First-principles data

## bare RuAl(110), surface Ru atom (bonded to 6 Al and 4 Ru, and to O of the adsorbate; level with the adsorbate-free surface's top heavy atom; one of 4 alike) beside reacted H2O2 (split into 2 × OH (on Al and Ru)), coverage 1.00 per nm²
RPBE ΔSCF on r2SCAN+rVV10 geometries results
remark: its lab check passed, but had no case like this; other products may be lower
Ru 3d5/2 chemical shift referenced to the substrate's own Ru 3d5/2 line: -0.03 eV